Simulation summary

At the HSE level, WTa2EuS6 (Amm2) (temperature: 300) (remark: without scattering by spins) shows a lattice thermal conductivity in its best direction at 300 K by the Boltzmann equation in HSE06 of 12.49 W/(m K), a mean lattice thermal conductivity with one isotope of each element at 300 K by the Boltzmann equation in HSE06 of 8.64 W/(m K), a lattice thermal conductivity along a at 300 K by the Boltzmann equation in HSE06 of 2.01 W/(m K), a lattice thermal conductivity along b at 300 K by the Boltzmann equation in HSE06 of 10.89 W/(m K) and a lattice thermal conductivity along c at 300 K by the Boltzmann equation in HSE06 of 12.49 W/(m K).
According to HSE06+D3, GaSiS (R-3m) (temperature: 300) has a lattice thermal conductivity in its best direction at 300 K by the Boltzmann equation in HSE06 of 36.49 W/(m K), a mean lattice thermal conductivity with one isotope of each element at 300 K by the Boltzmann equation in HSE06 of 27.90 W/(m K), a share of the heat-carrying phonons' scattering that is by four-phonon collisions at 300 K by the Boltzmann equation in HSE06 of 13.0 %, a free path beyond which half of the heat is carried at 300 K by the Boltzmann equation in HSE06 of 89.3 nm, a lattice thermal conductivity along a at 300 K by the Boltzmann equation in HSE06 of 36.49 W/(m K) and a lattice thermal conductivity along b at 300 K by the Boltzmann equation in HSE06 of 36.49 W/(m K).